Computed values

Within DFT (r2SCAN), Mg₂Pt₅B (I4mm, No. 107) is found to have a nearest-neighbour bond length d(Pt–B) of 2.05 Å and a nearest-neighbour bond length d(Mg–Pt) of 2.80 Å. Within DFT (r2SCAN), Ti2Cu2Ga (P4/mbm) is found to have a NN Cu–Cu separation of 2.40 Å, a nearest-neighbour bond length d(Ti–Cu) of 2.50 Å and a nearest-neighbour bond length d(Cu–Ga) of 2.65 Å. TiVIn₂ (P4/mmm, No. 123) was studied in DFT (r2SCAN), where its nearest-neighbour bond length d(V–In) equals 2.96 Å and its NN Ti–Ti separation equals 2.98 Å. Within r2SCAN+rVV10, alpha-KrF2 (I4/mmm) is found to have a nearest-neighbour bond length d(Kr–F) of 1.90 Å. CaAc₄S₇ (Cm, No. 8) was studied in r2SCAN+rVV10, where its nearest-neighbour bond length d(Ca–S) equals 2.78 Å and its nearest-neighbour bond length d(Ac–S) equals 2.90 Å. La₂Co₃Si₅ (Ibam, No. 72) was studied in DFT (r2SCAN), where its nearest-neighbour bond length d(Co–Si) equals 2.31 Å and its nearest-neighbour bond length d(La–Si) equals 2.95 Å. Within DFT (r2SCAN), Ba₃Pd₂Au₂Ge₄ (Immm, No. 71) is found to have a NN Ge–Ge separation of 2.51 Å, a nearest-neighbour bond length d(Pd–Ge) of 2.55 Å, a nearest-neighbour bond length d(Au–Ge) of 2.64 Å, a nearest-neighbour bond length d(Ba–Pd) of 3.40 Å and a nearest-neighbour bond length d(Ba–Au) of 3.49 Å. RbMnNpO₆ (P312, No. 149) was studied in DFT (r2SCAN), where its nearest-neighbour bond length d(Mn–O) equals 1.90 Å, its nearest-neighbour bond length d(Np–O) equals 2.01 Å and its nearest-neighbour bond length d(Rb–O) equals 2.89 Å.